Q: What does r²SCAN + a Boltzmann size-effect model give for L1₂-ordered Pt<sub>3</sub>Ag ((111) top surface, current along [10-1], single crystal with fully diffuse surfaces) (remark: not checked against measurements; its bulk resistivity comes from a calculation that missed its lab check)?
A: The resistivity of a 5 nm wide square wire at 295 K is 20.2 μΩ cm, the resistivity of a 10 nm wide square wire at 295 K is 15.2 μΩ cm and the resistivity of a 20 nm wide square wire at 295 K is 12.4 μΩ cm.

Q: What does transition-state theory on optB88-vdW//r²SCAN+rVV10 give for the reaction N-H* + WCl5 → N-WCl4* + HCl at a full inhibitor layer of acetic acid (bound by AcOH + NH2* → C2H3O2* + NH3; 4.3 per nm²) on amorphous Si3N4 with 4.3 NH2 and 4.3 NH per nm² (1.16 nm² cell, gas at 10 Pa) (remark: not checked against measurements; its edge-sharing tetrahedra may be unusually reactive; one patch of a glass that a learned potential made; the slab has a lower form; with estimated vibrations)?
A: The log₁₀ of the net reaction rate per surface site (s⁻¹) at 250 °C, side reactions ignored is -8.4, the log₁₀ of the net reaction rate per surface site (s⁻¹) at 400 °C, side reactions ignored is -7.0 and the log₁₀ of the net reaction rate per surface site (s⁻¹) at 550 °C, side reactions ignored is -6.1.